Compound & Space group & Theory & Volume per atom [Å3/atom] \\
\hline
Mg2CdAu3Zn2 & Immm & SevenNet-0 (machine-learned potential) & 17.8 \\
AuAlS2 & I-42d & mBEEF & 20.6 \\